{"compound": "Bi at the Σ5 (310)[001] symmetric tilt grain boundary in fcc Cu", "system": "one solute atom per 0.81 nm²", "method": "DFT-PBEsol", "remark": "only its sign in r2SCAN was checked against measurements", "Rice-Wang change in the work of separation per solute atom (negative if embrittling) (solute left where the cleavage finds it) [eV]": -1.10}
{"compound": "germanium at the Σ9 (114)[1-10] symmetric tilt grain boundary in bcc molybdenum", "system": "solute concentration at the boundary of 1 atom/0.84 nm²", "method": "RPBE", "remark": "only its sign in r2SCAN was checked against measurements", "Rice-Wang change in the work of separation per solute atom (negative if embrittling) (solute left where the cleavage finds it) [eV]": -1.17}